r2SCAN+rVV10 predicts that a lone Cu adatom on the Ir-alloyed Al(111) surface, with Ir in 25% of top-layer sites (remark: a lower site may have been missed; the adatom is metastable, as it's lower once it enters or rearranges the surface; the adatom is partly embedded, or the surface buckles under it; probably depends on the cell's size; the added element's arrangement is assumed) has a shortest adatom–Al bond length at the global-minimum site of 2.40 angstrom, an adsorption height at the most stable site, measured from the clean surface's topmost atom of 0.73 angstrom and an absolute value of the Hirshfeld-projected spin moment on the adatom, most stable site of 0.00 Bohr magnetons.